{"compound": "B1 indium nitride", "system": "(001) surface, film 18.6 angstroms in thickness", "method": "DFT-r2SCAN", "ionization potential [eV]": 4.3}
{"compound": "TiSn2SSe5", "space_group": "Cm, no. 8", "system": "Sb atom occupying a Sn lattice site (next to 1 S and 5 Se), 1 in every 6 substituted", "method": "r²SCAN+rVV10", "remark": "doubtful: it includes the strain energy of another functional's geometry", "substitution energy [eV]": 0.6}
{"compound": "Sr3TiMoO8", "space_group": "R3m, no. 160", "method": "DFT-PBEsol", "remark": "doubtful", "orientationally averaged effective hole mass (harmonic average) [mₑ]": 1.497}
{"compound": "hafnium oxide", "space_group": "P42/nmc, no. 137", "method": "DFT-r2SCAN", "remark": "doubtful: it includes the strain energy of another functional's geometry", "enthalpy of formation [eV per atom]": -3.9, "lab value": "HfO2 (phase not stated): formation enthalpy -1113.5 kJ/mol, or -3.8469 eV/atom (298 K)"}
{"compound": "SrCa2AsBr3", "space_group": "P4/mmm, no. 123", "method": "LAK", "calculated band gap [eV]": 1.9}
{"compound": "RuRh", "space_group": "R-3m, no. 166", "system": "(11-20) surface, film 6.7 angstroms in thickness", "method": "revPBE", "remark": "doubtful: it includes the strain energy of another functional's geometry", "surface energy σ [J/m2]": 2.4}
{"compound": "MoGeSi", "space_group": "Pmn21", "system": "neutral Ge vacancy (8-fold site), 24-atom cell, from the pure elements", "method": "DFT-r2SCAN", "remark": "doubtful: it includes the strain energy of another functional's geometry", "formation energy E_f [eV]": 2.9}
{"compound": "barium nickel tungstate", "space_group": "Fm-3m, no. 225", "method": "DFT-PBE", "enthalpy of formation [eV per atom]": -2.4}
{"compound": "In3GaS4", "space_group": "Cm, no. 8", "system": "two-dimensional crystal, 2 monolayers", "method": "rev-vdW-DF2", "remark": "doubtful", "ionization potential [eV]": 6.4}
{"compound": "MgZn2S2Se", "space_group": "P3m1", "method": "DFT-PBE", "elastic modulus C13 [GPa]": 35.86, "elastic modulus C33 [GPa]": 114.1, "elastic modulus C44 [GPa]": 20.39}
{"compound": "NbSSe", "space_group": "R3m, no. 160", "system": "two-dimensional crystal, 1 layer thick", "method": "DFT-PBE", "mean density of states in a window of roughly ±0.2 eV centred on E_F [states/eV per atom]": 0.898}
{"compound": "W6Mo", "space_group": "C2/m", "method": "EAM (force field)", "V/N [Å³/atom]": 16}
{"compound": "thorutite (thorium titanate)", "system": "(010) surface, film 7.6 angstroms in thickness", "method": "DFT-PBEsol", "ionization potential [eV]": 6.4}
{"compound": "InGaN2", "space_group": "P3m1", "system": "(11-20) surface, 5.0 Å film", "method": "HSE06@PBE", "ionization potential [eV]": 6.1}
{"compound": "cadmium germanium nitride", "space_group": "P3m1, no. 156", "system": "(11-20) surface, film 6.6 angstroms in thickness", "method": "PW91", "remark": "doubtful: it includes the strain energy of another functional's geometry", "surface energy σ [J/m2]": 0.6}
{"compound": "Sn4S5Te2Se", "space_group": "Pm", "method": "PBE+D3(BJ)", "mean Se–neighbor distance (3 nearest neighbors) [Å]": 2.721, "mean Te–neighbor distance (3 nearest neighbors) [Å]": 2.895}